We ran RPBE on r2SCAN geometries on Y_Al in Al1 Rh1 (Pm-3m) (remark: not checked against measurements) and found that its solution energy (against bulk Y and bulk Al) is 1.47 eV. We ran optB86b-vdW on r2SCAN geometries on Fe_N in N1 W1 (Pm-3m) (element-rich limits at μ_i = μ_i(pure element) or where a vacancy formation energy reaches zero, other compounds neglected) (remark: not checked against measurements) and found that its solution energy (W-rich, Fe from bulk Fe) is 1.61 eV and its solution energy (N-rich, Fe from bulk Fe) is 2.70 eV. We ran RPBE on r2SCAN geometries on W_i in Al1 C1 V2 (P63/mmc) (remark: not checked against measurements; it pushes an atom of Al off its site) and found that its solution energy (against bulk W) is 4.51 eV. When the V_Si–O complex in C2 Si1 Ti3 (P63/mmc) (relative to the defect-free crystal, O adjacent to 3 Ti, H2O as O source and H2 as by-product, pure Si as reservoir for the removed Si) is calculated with r2SCAN+rVV10 on rescaled r2SCAN geometries (remark: not checked against measurements), the solution energy (without zero-point energy) is 0.49 eV and the solution energy (with zero-point energy from r2SCAN) is 0.26 eV. When the V_Ni–P complex in Ni2 Si1 (Pnma) (P at V_Ni, lowest-energy of the inequivalent Ni sites, CN = 8 Ni, one Si shifted from its own sublattice to an Ni site, E_f of V_Ni included, μ_P from P2 gas, μ_Ni from pure Ni) is calculated with r2SCAN meta-GGA (remark: not checked against measurements), the solution energy (without zero-point energy) is 1.08 eV and the solution energy (with zero-point energy) is 1.12 eV. When one Kr atom in glassy GeSe2 (lowest-energy interstitial site of one cell, centre 3.64 Å from the nearest pristine host atom, shortest contact with the host Kr···Se 3.75 Å) is calculated with rev-vdW-DF2 on r2SCAN+rVV10 geometries (remark: not checked against measurements; a learned potential made the glass), the solution energy (from the free gas, negative if bound) is -0.28 eV. When K_Ni in Ni3 Si1 (Pm-3m) (element-rich limits at μ_i = μ_i(pure element) or where a vacancy formation energy reaches zero, other compounds neglected) is calculated with optB86b-vdW on r2SCAN geometries (remark: not checked against measurements), the solution energy (Ni-rich, K from bulk K) is 6.29 eV and the solution energy (Si-rich, K from bulk K) is 5.69 eV. We ran RPBE on r2SCAN geometries on Co_Pd in Pd2 Si1 (P-62m) (most stable of the symmetry-inequivalent sites) (remark: not checked against measurements) and found that its solution energy (against bulk Co and bulk Pd) is 0.70 eV. When an interstitial Y in 42% H a-SiC:H (defect charge +1, E_F at mid-gap, mean over cells (lowest-energy site in each)) is calculated with r2SCAN+rVV10 on r2SCAN geometries (remark: not checked against measurements; the glass is a bond-switching model), the solution energy (against bulk Y) is 0.26 eV and the solution energy (against a free Y atom) is -4.08 eV. We ran r2SCAN+rVV10 on r2SCAN geometries on an extra Ni atom in organosilicate low-k glass (SiCOH) with one methyl group bonded to each Si (defect charge +2, E_F at mid-gap, mean over cells (lowest-energy site in each)) (remark: not checked against measurements; the glass is a bond-switching model) and found that its solution energy (against bulk Ni) is 4.85 eV and its solution energy (against a free Ni atom) is 0.00 eV. When the V_Rh–Cl complex in Rh1 Si1 (Pnma) (Cl coordinated by 4 Si and 1 Rh, vacancy formation energy included, Cl from HCl releasing H2, removed Rh referenced to elemental Rh) is calculated with PBEsol on rescaled r2SCAN geometries (remark: not checked against measurements), the solution energy (without zero-point energy) is 4.91 eV and the solution energy (with zero-point energy from r2SCAN) is 4.91 eV. We ran r2SCAN meta-GGA on Bi on C's site in TaC (Fm-3m) (remark: not checked against measurements; may not be converged with the cell's size) and found that its solution energy (against bulk Bi and diamond) is 10.63 eV. We ran r2SCAN meta-GGA on S trapped at a vacancy of Ta in TaN (P-6m2) (S next to 2 N, including the vacancy's formation, S taken from H2S with release of H2, removed Ta referred to the pure element) (remark: not checked against measurements) and found that its solution energy (without zero-point energy) is 6.68 eV and its solution energy (with zero-point energy) is 6.60 eV. We ran r2SCAN+rVV10 on rescaled r2SCAN geometries on O trapped at a vacancy of Nb in Nb2N (P-31m) (O next to 5 Nb and 2 N, including the vacancy's formation, O taken from O2 gas, removed Nb referred to the pure element) (remark: not checked against measurements) and found that its solution energy (without zero-point energy) is -0.92 eV and its solution energy (with zero-point energy from r2SCAN) is -0.88 eV. We ran r2SCAN meta-GGA on an extra Sc atom in amorphous fluorosilicate glass (SiOF) with 7% F (defect charge 0, energetically preferred site of each cell, arithmetic mean over cells) (remark: not checked against measurements; the glass is a bond-switching model) and found that its solution energy (against bulk Sc) is 0.84 eV and its solution energy (against a free Sc atom) is -3.17 eV. We ran r2SCAN meta-GGA on Ni_C in C1 Hf1 (Fm-3m) (remark: not checked against measurements) and found that its solution energy (against bulk Ni and diamond) is 3.66 eV.